| Compound | Space group | System | Theory | Gap between the layers (at 0% shear strain) [Å] | Gap between the layers (at 1.4% shear strain) [Å] | Gap between the layers (at 3.5% shear strain) [Å] | Gap between the layers (at 5.2% shear strain) [Å] | Gap between the layers (at 6.1% shear strain) [Å] | Gap between the layers (at 6.6% shear strain) [Å] |
|---|---|---|---|---|---|---|---|---|---|
| C | P63/mmc | graphitic structure, in shear on (0001) along [1-100], other stresses relaxed | r2SCAN+rVV10 | 3.333 | 3.334 | 3.337 | 3.338 | 3.341 | 3.343 |